| Formula | Space group | System | Theory | Remark | Result |
|---|---|---|---|---|---|
| wurtzite GaN | P63mc | Cd on Ga's site next to In on Ga's site, charge 0, spin 1/2, about Cs symmetry, nucleus: Ga with 4 N at 1.93 to 1.95 Å, 1.94 Å from the atom with the most spin | r2SCAN on HSE06 geometries | - | CQ(⁶⁹Ga) 10.2 MHz; net spin within the atom's Voronoi cell -0.006 electrons |
| HfZrO4 | Pc | Ga on Hf's site next to Sc on Hf's site, polar orthorhombic phase, Hf and Zr in alternate (001) planes, charge -1, spin 1/2, about C1 symmetry, nucleus: Ga with 6 O at 1.98 to 2.06 Å, part of the defect, 2.0 Å from the atom with the most spin | DFT-HSE06 | this charge is never the stable one | CQ(⁶⁹Ga) 11.6 MHz; quadrupole asymmetry parameter 0.67; net spin within the atom's Voronoi cell -0.009 electrons; s-orbital spin population in the atom's PAW sphere -0.005 electrons; p contribution to the site's PAW-sphere spin magnetisation -0.007 electrons; d-projected spin magnetization within the atom's PAW sphere 0.001 electrons |
| tetragonal rutile stannic oxide | - | (Ga_Sn–Nb_Sn) defect complex, charge +1, spin 1/2, about Cs symmetry, nucleus: Ga with 5 O at 1.91 to 2.17 Å, part of the defect, 2.17 Å from the atom with the most spin | PBEsol on HSE06 geometries | - | CQ(⁶⁹Ga) 22.9 MHz; net spin within the atom's Voronoi cell -0.006 electrons |
| monoclinic gallia | - | K_Ga center, charge -1, spin 1/2, on the Ga site with 6 O at a mean 2.00 Å, about C1 symmetry, nucleus: Ga with 4 O at 1.83 to 1.85 Å, 2.91 Å from the atom with the most spin | r2SCAN on HSE06 geometries | this charge is never the stable one | CQ(⁶⁹Ga) 13.5 MHz; net spin within the atom's Voronoi cell -0.003 electrons |
| 4H-carborundum | - | (Ga_Si–H_i) defect complex, 4H polytype, charge -1, spin 1/2, on the quasi-cubic site of Si, about Cs symmetry, nucleus: Ga with 4 C at 1.99 to 2.01 Å, part of the defect, 2.42 Å from the atom with the most spin | DD-PBE0 on HSE06 geometries | this charge is never the stable one | CQ(⁶⁹Ga) -3.55 MHz; net spin within the atom's Voronoi cell 0.009 electrons |
| InGaZnO4 | P2/m | vacancy of O, Ga and Zn ordered in rows, charge +1, spin 1/2, on the O site with 3 In and 1 Zn at a mean 2.12 Å, about Cs symmetry, nucleus: Ga with 5 O at 1.86 to 2.13 Å, 3.59 Å from the atom with the most spin, mean of 2 alike | r2SCAN on HSE06 geometries | this charge is never the stable one | CQ(⁶⁹Ga) 14.2 MHz; net spin within the atom's Voronoi cell 0.005 electrons |